DFT results

## Rh(111) (clean surface), surface Rh atom (bonded to 9 Rh, and to Cl and Al of the adsorbate; 0.1 Å above the adsorbate-free surface's top heavy atom) beside intact adsorbed AlMe2Cl, adsorption density 1.01 nm⁻²
PBEsol ΔSCF on r²SCAN+rVV10 geometries results
remark: its lab check passed, but had no case like this; partly dissociated, with a bond stretched by over 18%; at best metastable, as a reacted form is lower
Rh 3d5/2 core-electron binding energy (CEBE) from EF on a scale anchored to one measured line: 306.99 eV
ΔBE(Rh 3d5/2) vs. the substrate peak: -0.22 eV